P at the Σ7(321)[-111] symmetric tilt GB in bcc W, interstitial solute, N/A = 1.06 nm⁻² by r2SCAN meta-GGA → minimum P-W internuclear distance 2.30 Å, phosphorus solute charge by Bader partitioning -1.23 e, change in grain boundary normal expansion with respect to the clean boundary 0.12 Å